First-principles data

[rSCAN] wurtzite CdS, (101̄0)-plane biaxial strain: +1%: theoretical Eg^dir = 1.417 eV [observed: unstrained CdS (P63mc): band gap 2.42 eV (bulk)]
[mBJ] MgCN2 (R-3m), -1% biaxial strain in the (11-20) plane: theoretical Eg^dir = 6.250 eV
[GW (G0W0@r²SCAN)] AlFeKH₆ (P312), fixed KOsAlH₆ cell: theoretical Eg^dir = 2.635 eV
[r2SCAN] ZrBi₂Ag₂O₄Se₂ (I4/mmm): theoretical Eg^dir = 1.405 eV
[HSE06] CdZn₂Sn₃Se₃Te₃ (P31m): theoretical Eg^dir = 1.757 eV
[HSE06] LaBaS₂H (P4/nmm): theoretical Eg^dir = 1.017 eV
[r2SCAN] ordered In₀.₂₅Al₀.₇₅Sb₀.₆₂₅As₀.₃₇₅ (P3m1) (remark: doubtful: the gap is so narrow that the bands may be crossed or inverted): theoretical Eg^dir = 0.099 eV
[LDA] Sn3S2Se4 (P-3m1), P-3m1 order with 17% unlike pairs: theoretical Eg^dir = 0.902 eV